compound & space group & case & functional & result \\
\hline
SrNiSeO6 & P312 & - & hybrid DFT (HSE06) & calculated direct band gap 3.119 eV \\
Ag$_2$SiSe$_3$ & #14 & under uniaxial strain of -2.4% in the [010] direction & hybrid DFT (HSE06) & atomic volume 24.8 A^3/atom \\